We ran DFT-HSE06 on trigonal CoIrLaO6 in P312 and found that its ΔHf is -1.64 eV atom⁻¹. We ran OFR2 on YCu2As2 in P-3m1 and found that its ΔHf is -0.68 eV atom⁻¹. When monoclinic CuMg2N2 in C2/m is calculated with DFT (LDA) (remark: doubtful: it includes the strain energy of another functional's geometry), the ΔHf is -0.44 eV atom⁻¹. When orthorhombic Sn2CdPbSe4 in Pmmm is calculated with DFT-r2SCAN, the ΔHf is -0.53 eV atom⁻¹. We ran r2SCAN+rVV10+SOC on RuCu2Al2 in Cm and found that its ΔHf is -0.30 eV atom⁻¹. We ran r2SCAN+D3(BJ) on ZrPt3S4Se4 in P3m1 and found that its ΔHf is -0.71 eV atom⁻¹. When tetragonal Mo4C3 in I4/mmm is calculated with MACE-MPA-0 (machine-learned potential), the ΔHf is 0.01 eV atom⁻¹. When monoclinic Co2Ca2Ge2C in C2/m is calculated with DFT (LDA) (remark: doubtful: it includes the strain energy of another functional's geometry), the ΔHf is -0.51 eV atom⁻¹. When orthorhombic Co2LuB2 in Fddd is calculated with r2SCAN+rVV10 (remark: doubtful: it includes the strain energy of another functional's geometry), the ΔHf is -0.49 eV atom⁻¹. When orthorhombic NbInO4 in P2_12_12 is calculated with revTPSS (remark: doubtful: it includes the strain energy of another functional's geometry), the ΔHf is -2.14 eV atom⁻¹. We ran DFT-PBEsol on In2Al2N3Sb in Pm and found that its ΔHf is -0.25 eV atom⁻¹. We ran PET-MAD-S 1.6 (machine-learned potential) on orthorhombic CuAu5 in Pmmm and found that its ΔHf is -0.02 eV atom⁻¹. We ran DFT-PBEsol on tetragonal Zn2Sc3Sr in P4/mmm and found that its ΔHf is -0.11 eV atom⁻¹. When orthorhombic ordered Ti3Te0.5Se1.5 in Amm2 is calculated with DFT-HSE06 (remark: doubtful: it includes the strain energy of another functional's geometry), the ΔHf is -0.93 eV atom⁻¹. When monoclinic TaAg3S2Te2 in C2 is calculated with DFT-PBEsol, the ΔHf is -0.21 eV atom⁻¹. We ran DFT (LDA) on ScSnN in P-6m2 and found that its ΔHf is -0.99 eV atom⁻¹. When hexagonal GaRh3 in P6_3/mmc is calculated with DFT-r2SCAN, the ΔHf is -0.32 eV atom⁻¹. When SrNiCuSi in P-6m2 is calculated with DFT-HSE06 (remark: doubtful: it includes the strain energy of another functional's geometry), the ΔHf is -0.38 eV atom⁻¹. We ran DFT-HSE06 on tetragonal Al3Rh2Ru in P4/mmm and found that its ΔHf is -1.24 eV atom⁻¹. We ran optB88-vdW on La2Fe2MnRhSi4 in C222 (remark: doubtful: it includes the strain energy of another functional's geometry) and found that its ΔHf is -0.67 eV atom⁻¹. When CuAlS2 in P-4m2 is calculated with DFT-r2SCAN, the ΔHf is -0.97 eV atom⁻¹. When rhombohedral ordered Rb0.8Li0.2H in R-3m is calculated with PET-MAD-S 1.6+D3(BJ) (machine-learned potential), the ΔHf is -0.20 eV atom⁻¹. When rhombohedral ScCaTeSe in R3m is calculated with DFT-r2SCAN, the ΔHf is -1.79 eV atom⁻¹. We ran MS1 on orthorhombic Ni4PtPdFe2B4 in Amm2 (remark: doubtful: it includes the strain energy of another functional's geometry) and found that its ΔHf is -0.13 eV atom⁻¹.